formula, case, method, shortest bond distance around Lu at the energetically preferred domain-wall site [angstrom], "QB(Lu), lowest-energy site at the wall [e]", shortest bond length of Lu in the energetically favoured domain [angstrom], "net atomic charge of Lu from Bader analysis, preferred domain [e]"
wurtzite AlN with Lu replacing Al at the 180° domain wall on (112̄0), "the armchair inversion boundary, charge 0, one defect per 107 Å² of wall", r2SCAN+rVV10, 2.11, 1.93, 2.11, 1.93